{"compound": "Ru3Ir2Ni", "space_group": "P3m1", "method": "DFT-PBEsol", "bulk modulus [GPa]": 337}
{"compound": "CuAu5Sn4", "space_group": "I4", "system": "(110) surface, 5.9 Å film", "method": "BLYP", "work function [eV]": 3.83}